First-principles data

When Cd2HgZnTe4 (R3m) is calculated with PET-MAD-S 1.6 (machine-learned potential), the frequency of the lowest Γ-point optical mode (negative values denote imaginary frequencies) is 18.58 cm⁻¹, the isotropic average of the lattice thermal conductivity tensor at 300 K is 1.740 W/mK, the phonon thermal conductivity perpendicular to the c-axis at 300 K is 2.068 W/mK, the c-axis κ_lat at 300 K is 1.082 W/mK and the average lattice thermal conductivity of the isotopically pure crystal at 300 K is 1.756 W/mK.